Computed values

* AgZn2F5 in Cmcm, CB electrons: r2SCAN with spin–orbit coupling Seebeck coefficient at 300 K (doping 1e+18 per cm³) -396 μV/K, Seebeck coefficient at 300 K (doping 1e+19 per cm³) -206 μV/K, Seebeck coefficient at 300 K (doping 1e+20 per cm³) -64 μV/K
* vacancy-ordered double perovskite rubidium hexabromopalladate(IV) in Fm-3m, free holes: r2SCAN with spin–orbit coupling (remark: The undoped crystal's own electrons and holes change the coefficient by 10 μV/K or more up to 10¹⁹ per cm³ at 600 K and up to 10²⁰ at 900 K, and the second set's often at heavier doping and lower temperature too. Those values, of which some even have their sign reversed, hang on the gap, and on giving electrons and holes the same relaxation time. r2SCAN usually makes a gap too narrow. HSE06 gives these bands a gap of 1.22 eV) Seebeck coefficient at 300 K (doping 1e+18 per cm³) 634 μV/K, Seebeck coefficient at 300 K (doping 1e+19 per cm³) 437 μV/K, Seebeck coefficient at 300 K (doping 1e+20 per cm³) 251 μV/K, Seebeck coefficient at 300 K (doping 1e+21 per cm³) 104 μV/K
* Ba6PtS5 in C2/m, CB electrons: HSE06 with spin–orbit coupling Seebeck coefficient at 300 K (doping 1e+18 per cm³) -686 μV/K, Seebeck coefficient at 300 K (doping 1e+19 per cm³) -488 μV/K, Seebeck coefficient at 300 K (doping 1e+20 per cm³) -294 μV/K, Seebeck coefficient at 300 K (doping 1e+21 per cm³) -111 μV/K
* marcasite ferrous disulfide in Pnnm, free holes: r2SCAN with spin–orbit coupling (remark: The undoped crystal's own electrons and holes change the coefficient by 10 μV/K or more up to 10¹⁸ per cm³ at 900 K, and the second set's often at heavier doping and lower temperature too. Those values hang on the gap, and on giving electrons and holes the same relaxation time. r2SCAN usually makes a gap too narrow. HSE06 gives these bands a gap of 2.24 eV) Seebeck coefficient at 300 K (doping 1e+18 per cm³) 598 μV/K, Seebeck coefficient at 300 K (doping 1e+19 per cm³) 402 μV/K, Seebeck coefficient at 300 K (doping 1e+20 per cm³) 224 μV/K, Seebeck coefficient at 300 K (doping 1e+21 per cm³) 134 μV/K
* KGaH2 in Cmcm, CB electrons: r2SCAN with spin–orbit coupling Seebeck coefficient at 300 K (doping 1e+18 per cm³) -344 μV/K, Seebeck coefficient at 300 K (doping 1e+19 per cm³) -162 μV/K, Seebeck coefficient at 300 K (doping 1e+20 per cm³) -49 μV/K
* AgCuCdSiTe4 in I-4, free holes: r2SCAN with spin–orbit coupling (remark: The undoped crystal's own electrons and holes change the coefficient by 10 μV/K or more up to 10¹⁸ per cm³ at 600 K and up to 10¹⁹ at 900 K, and the second set's often at heavier doping and lower temperature too. Those values, of which some even have their sign reversed, hang on the gap, and on giving electrons and holes the same relaxation time. r2SCAN usually makes a gap too narrow. HSE06 gives these bands a gap of 0.96 eV) Seebeck coefficient at 300 K (doping 1e+18 per cm³) 446 μV/K, Seebeck coefficient at 300 K (doping 1e+19 per cm³) 255 μV/K, Seebeck coefficient at 300 K (doping 1e+20 per cm³) 99 μV/K, Seebeck coefficient at 300 K (doping 1e+21 per cm³) 38 μV/K
* Sm3TlC in Pm-3m, holes: r2SCAN with spin–orbit coupling (remark: The undoped crystal's own electrons and holes change the coefficient by 10 μV/K or more up to 10²⁰ per cm³ at 300 K, up to 10²¹ at 600 K and up to 10²¹ at 900 K, and the second set's often at heavier doping and lower temperature too. Those values hang on the overlap, and on giving electrons and holes the same relaxation time. r2SCAN can close a real gap. In the DFT code and without spin-orbit coupling, HSE06 gives these bands no gap) Seebeck coefficient at 300 K (doping 1e+18 per cm³) 19 μV/K, Seebeck coefficient at 300 K (doping 1e+19 per cm³) 20 μV/K, Seebeck coefficient at 300 K (doping 1e+20 per cm³) 32 μV/K, Seebeck coefficient at 300 K (doping 1e+21 per cm³) 50 μV/K
* Cu2ZnSiTe2Se2 in C2, free holes: r2SCAN with spin–orbit coupling (remark: The undoped crystal's own electrons and holes change the coefficient by 10 μV/K or more up to 10¹⁸ per cm³ at 600 K and up to 10¹⁹ at 900 K, and the second set's often at heavier doping and lower temperature too. Those values, of which some even have their sign reversed, hang on the gap, and on giving electrons and holes the same relaxation time. r2SCAN usually makes a gap too narrow. HSE06 gives these bands a gap of 1.24 eV) Seebeck coefficient at 300 K (doping 1e+18 per cm³) 452 μV/K, Seebeck coefficient at 300 K (doping 1e+19 per cm³) 271 μV/K, Seebeck coefficient at 300 K (doping 1e+20 per cm³) 133 μV/K, Seebeck coefficient at 300 K (doping 1e+21 per cm³) 56 μV/K